DFT results

Formula & Space group & Case & Theory & Remark & E_vac − E_F [eV] \\
\hline
Pd₆CuAs(100) slab & I4/mmm & 4.0 Å film & r²SCAN & - & 4.89 \\
SrRh2 & P63/mmc & (10-10) surface, 14.0 Å film & r2SCAN-L & - & 2.54 \\
VNi₅ & - & (110)-oriented film, about 9 Å thick ({311} on the underlying cubic axes) & r²SCAN & - & 4.79 \\
CuIn₂Sb₂(001) slab & P2₁/c & 5.6 Å film & r2SCAN+D4+SOC & - & 4.04 \\
Ba5CaMg4 & P4/mmm & (110) surface, 12.2 Å film & AM05 & - & 0.97 \\
SrMg₂Au(110) slab & Cmcm & 4.1 Å film & BEEF-vdW & - & 3.25 \\
NiAuSn₂(010) slab & Pmmn & 9.0 Å film & HSE03 & - & 4.55 \\
ScTiN(100) slab & Pnma & 5.3 Å film & r²SCAN & doubtful: the cells may differ in a second way, such as a distortion that only some of them made, so their differences needn't come from the stated change & 3.25 \\
Ag₂ZnF₅(001) slab & Cmcm & 10.6 Å film & r2SCAN+D3(BJ) & - & 7.13 \\
Ti₃CuAl₂(001) slab & P2/m & 13.7 Å film & r²SCAN & - & 4.25 \\
AuCu₂Zn & - & (110)-oriented film, about 9 Å thick ({101} on the underlying tetragonal axes), with Ag for the outermost Au & HSEsol & - & 4.68 \\
PdSnS(010) slab & Pca2₁ & 6.1 Å film & HSE06 & - & 3.97 \\